HSE06 run on rock-salt gallium monotelluride, substitutional B impurity at the Te site (BTe), 3.7% B-doped finished: density of states within about 0.4 eV of the Fermi level = 0.340 states/eV per atom